## ordered Ge₀.₅Si₂.₅C [#25], ε_biax = +1% in the (001) plane, all other strains zero
PBE+D3 results
density of states within about 0.2 eV of the Fermi energy: 0.064 states/eV per atom

## Al3 N6 Sc2 Y1 [#156]
PET-OMAD-S (machine-learned potential) results
bulk modulus B: 211 GPa

## 2H-SnS₂ [#164], -3.6% uniaxial deformation along [11̄00], cell otherwise fixed
PBE+D3(BJ) results
strain energy Es: 12.30 meV/atom
uniaxial stress σ (positive in tension): -5.014 GPa

## Al3 Ga2 In1 N6 [#8], under uniaxial strain of -0.5% in the [001] direction
r²SCAN results
volume: 11.5 Å³/atom

## ordered Hg₀.₅Zn₀.₅Se [#160]
r2SCAN+D3(BJ) results
theoretical lowest direct bandgap: 0.250 eV

## Ag2 Ge1 Pb1 Te4 [#40], biaxially strained by -2.4% in the (001) plane
AM05 results
theoretical energy gap: 0.34 eV

## Ge2 Ir1 Ni3 Si2 [#6]
LDA results
E_f: -0.47 eV per atom

## As3 Ga1 In2 [#156]
optB88-vdW results
volume: 28.1 Å³/atom

## ordered AlP₀.₅As₀.₅ [#115], ordered, space group P4̄m2, 22% unlike pairs
PET-OMAD-S (machine-learned potential) results
volume: 21.6 Å³/atom

## B1 C1 Fe1 [#186]
PBE results
volume: 8.0 Å³/atom

## Ge2 Ir1 Pt1 [#26]
PBE results
volume: 16.3 Å³/atom

## LiTaO3 [R-3c], at 16 GPa
r²SCAN results
electron effective mass m*: 0.69 m0

## SiTi [Fm-3m]
r²SCAN results
Fermi-level density of states: 0.225 states/eV per atom
average Fermi velocity: 3.482 10⁵ m/s

## ordered W₀.₂₅Mo₀.₇₅S₁.₅Se₀.₅ [#8], under an applied pressure of 6 GPa
GFN1-xTB (tight binding) results
reciprocal of the direction-averaged inverse hole effective mass: 0.679 m0

## Re3Mn3Pt2 [P-6m2]
PET-OMat-S (machine-learned potential) results
lowest q = 0 optical phonon frequency ν_opt (minus sign if imaginary): 74.94 cm-1

## Lu1 O3 Sc1 [#156]
PET-OMat-S (machine-learned potential) results
volume: 12.0 Å³/atom

## InAlSb2 [P3m1]
HSE06 results
theoretical lowest direct bandgap: 1.020 eV

## Al1 N4 Sc2 Y1 [#8], biaxially strained by -1.5% in the (100) plane
PBEsol results
remark: doubtful: the gap is so narrow that the bands may be inverted
reciprocal of the direction-averaged inverse hole effective mass: 0.488 m0

## Ge4 Si7 Sn1 [#8]
r²SCAN results
transverse acoustic velocity vT in polycrystalline form: 3.920 km/s
θD from elastic constants: 460.2 K

## HfVS4 [P-4m2]
PBEsol results
calculated density: 5.521 g cm⁻³
average nearest-neighbour interatomic distance: 2.459 angstrom
unit cell dimension a: 4.197 angstrom
cell length c: 6.108 angstrom
mean bond length between the V site and its 4 nearest neighbours: 2.417 angstrom

## Ge1 Mn1 O3 [#161]
rigid-ion Morse (force field) results
remark: not the ground state; doubtful
Voigt–Reuss–Hill shear modulus: 114.8 GPa
Young's modulus E in the Hill approximation: 291.5 GPa
C11: 384.1 GPa
C12: 162.1 GPa
C13: 109.4 GPa
C33: 374.4 GPa

## In1 S1 [#58], biaxially strained by +2.4% in the (100) plane
PBE results
longest S bond length in the first coordination shell: 2.599 angstrom
lattice strain perpendicular to the (100) planes: -4.951 %

## cubic Laves phase LaIr₂
PBE results
unit cell dimension a: 7.736 angstrom
calculated density: 15.02 g cm⁻³
average nearest-neighbour interatomic distance: 2.892 angstrom
minimum first-shell distance around Ir: 2.735 angstrom
longest Ir bond length in the first coordination shell: 2.735 angstrom
expt.: a = 7.686 Å (C15 Cu2Mg type)

## ordered Ba₀.₅Sr₀.₅HfO₃ [#123]
PBEsol results
remark: doubtful
reciprocal of the direction-averaged inverse hole effective mass: 1.245 m0